Simulation summary

* NaLaNiH6 [P3m1]: r2SCAN average electron effective mass 2.20 m_e
* monoclinic NaTl2NpCl6 [C2/m]: r2SCAN+rVV10 average electron effective mass 9.70 m_e
* triclinic C14H8Mn2N12W [P-1]: r2SCAN+rVV10 average electron effective mass 3.30 m_e
* orthorhombic UH2Te [Pmmn]: r2SCAN average electron effective mass 5.80 m_e
* monoclinic hafnium pyroarsenate [C2/c]: r2SCAN average electron effective mass 0.55 m_e
* Cs2Cu3SnF12 [R-3m]: r2SCAN average electron effective mass 3.90 m_e
* hexagonal Ba3OsN3 [P63/m]: r2SCAN average electron effective mass 1.50 m_e
* triclinic C10H10Br2Cu2N2 [P-1]: r2SCAN+rVV10 average electron effective mass 15.00 m_e
* SrMgZn2O4 [I-42m]: r2SCAN average electron effective mass 0.29 m_e
* triclinic C18H30O2 [P-1]: r2SCAN+rVV10 average electron effective mass 2.90 m_e
* TlAlTiO4 [Imm2]: r2SCAN average electron effective mass 0.63 m_e
* Sr2SnO4 [Cmce]: r2SCAN average electron effective mass 0.41 m_e
* triclinic C10H7N3 [P-1]: r2SCAN+rVV10 average electron effective mass 7.30 m_e
* triclinic C16H18Cl2N2OZn [P-1]: r2SCAN+rVV10 average electron effective mass 14.00 m_e
* orthorhombic RbHo2Cu3S5 [Cmcm]: r2SCAN average electron effective mass 0.68 m_e
* Rb4K3AgF8 [R-3m]: r2SCAN average electron effective mass 0.66 m_e
* rhombohedral ordered Zr0.75Ti0.25Se2 [R-3m]: r2SCAN+rVV10 average electron effective mass 0.63 m_e
* monoclinic LiFe3Cl8 [C2/m]: r2SCAN+U+rVV10 average electron effective mass 16.00 m_e
* LiAuI4 [P21/c]: r2SCAN+rVV10 average electron effective mass 0.75 m_e
* monoclinic KHC3O2 [P21/c]: r2SCAN average electron effective mass 11.00 m_e
* orthorhombic Fr2Ag2HfSe4 [C222]: r2SCAN+rVV10 average electron effective mass 0.31 m_e
* monoclinic tristrontium tungstate [P21/c]: r2SCAN average electron effective mass 1.10 m_e
* triclinic C10H8N2O4Zn [P-1]: r2SCAN+rVV10 average electron effective mass 6.10 m_e
* monoclinic C12H32N2O9 [C2]: r2SCAN+rVV10 average electron effective mass 4.10 m_e
* NpSe2S [P21/m]: r2SCAN+rVV10 average electron effective mass 8.80 m_e
* alpha-pentalithium aluminate: r2SCAN average electron effective mass 0.61 m_e
* Cu6Fe2SnS8 [P-4m2]: r2SCAN average electron effective mass 3.70 m_e
* trigonal BiInMoO6 [P-31c]: r2SCAN average electron effective mass 0.63 m_e
* TmSc3(BO3)4 [P-1]: r2SCAN average electron effective mass 1.90 m_e
* rhombohedral Rb3Cu3P2 [R-3m]: r2SCAN+rVV10 average electron effective mass 0.45 m_e
* C15H15ClO6 [P21]: r2SCAN+rVV10 average electron effective mass 10.00 m_e
* TlCuUS3 [Cmcm]: r2SCAN average electron effective mass 2.10 m_e